Crystal & Space group & Theory & Heat of formation [eV atom⁻¹] \\
\hline
ScOI & P21/c & r2SCAN+D4 & -2.83 \\